Computed values

At the r²SCAN level, Fe2TiAl in Fm-3m shows a minimum Fe–Al interatomic distance of 2.52 Å and a minimum Fe–Ti interatomic distance of 2.52 Å.
Measurements on Nd2O3 (P-3m1) find a refractive index of 2.11 (A, at 589.3 nm, in the basal plane) and a refractive index of 2.1 (A, at 589.3 nm, along c). According to r2SCAN shifted to the HSE06 gap, A-type Nd2O3 has a no(589 nm) of 2.08 and a nc(589 nm) of 2.04.
At the r²SCAN level, Ga2La2Rh5Sn in P4/mbm shows a bare conduction-electron plasma energy Ep of 3.21 eV, a lowest of the three principal unscreened plasma energies of 2.33 eV, a lowest bulk plasmon energy of 12.17 eV, a solar absorptivity of the opaque material of 47 %, a daylight transmittance of a 10 nm film of 26 % and a width of the hyperbolic region of 0.00 eV.
According to r²SCAN, Li3Pt4Ti in I4/mmm has a width of the hyperbolic region of 0.00 eV and an average interband ε₂ between 800 and 2500 nm of 58.
At the r²SCAN level, Ge4La2RhZn3 in P-4m2 shows a spectral reflectance R(λ) at 450 nm of 53 %, a spectral reflectance R(λ) at 550 nm of 60 %, a spectral reflectance R(λ) at 633 nm of 62 % and a spectral reflectance R(λ) at 650 nm of 61 %.
At the r2SCAN+U level, Ac2CoPuO8 in P-1 shows a minimum Co–O interatomic distance of 1.80 Å, a minimum Pu–O interatomic distance of 1.86 Å and a minimum Ac–O interatomic distance of 2.45 Å.
According to r²SCAN, EuGePt in P2_13 has an elastic stiffness C11 of 100 GPa, an elastic stiffness C12 of 75.7 GPa and an elastic stiffness C44 of 27.8 GPa.
According to r2SCAN+U, NiO6PdY2 in P2_1/c has a mean net atomic charge of Y from Bader analysis of 2.25 e, a mean net atomic charge of Ni from Bader analysis of 1.34 e, a mean net atomic charge of Pd from Bader analysis of 1.42 e and a mean net atomic charge of O from Bader analysis of -1.21 e.
At the r²SCAN level, Ni3Cu in P-6m2 shows a formation energy per atom of 0.05 eV per atom.
According to r²SCAN, CsB5O8 in P21/c has an electron DOS mass mde of 0.55 m_0, an effective density of states at the conduction band edge at 300 K of 1e+19 cm⁻³, an energy distance from the lowest conduction band to the next of 0.47 eV, an effective mass of holes of 8.5 m_0, a density-of-states mass md* for holes of 10 m_0 and a Nv at 300 K of 8.2e+20 cm⁻³.
At the r²SCAN level, Nb4Ta4V in I4/mmm shows a Ta 5d PDOS at EF (states/eV/Ta atom) of 0.94, a Nb 4d PDOS at EF (states/eV/Nb atom) of 0.89 and a V 3d PDOS at EF (states/eV/V atom) of 0.92.
At the r²SCAN level, AlAuNi2 in P4/mmm shows an average interband ε₂ between 800 and 2500 nm of 41.
At the r²SCAN level, Y3ZrAg2 in P4/mmm shows an Y 4d PDOS per atom integrated over occupied states of 2.1, a mean energy of the filled yttrium 4d states measured from the Fermi level of -1.54 eV, a Zr 4d PDOS per atom integrated over occupied states of 3.1, a mean energy of the filled zirconium 4d states measured from the Fermi level of -0.92 eV, an Ag 4d PDOS per atom integrated over occupied states of 9.7 and a mean energy of the filled silver 4d states measured from the Fermi level of -5.29 eV.
According to r²SCAN, Au2Si3Y2 in Cmcm has an imaginary dielectric function ε2 (interband only) at 0.5 eV of 40, an imaginary dielectric function ε2 (interband only) at 0.75 eV of 31, an imaginary dielectric function ε2 (interband only) at 1 eV of 28, an imaginary dielectric function ε2 (interband only) at 1.25 eV of 26, an imaginary dielectric function ε2 (interband only) at 1.5 eV of 25 and an imaginary dielectric function ε2 (interband only) at 2 eV of 23.
According to r²SCAN, the 121Sb Mössbauer spectrum of CSb3Ti5 in P6_3/mcm has a Sb IS vs. InSb of 1.71 mm/s, an antimony nuclear quadrupole coupling e²Qq of 7.97 mm/s, a Vzz(Sb) of -18.2 ×10²¹ V/m² and a (Vxx − Vyy)/Vzz at the Sb site of 0.76.
According to r²SCAN, Bi2Hf3Ni4Sb2 in I-42m has a dE_g/dP of 11.5 meV/GPa, a calculated volume deformation potential of the band gap aV of -1.31 eV, a calculated dE_g^dir/d ln V of -1.18 eV and an incompressibility K of 114 GPa.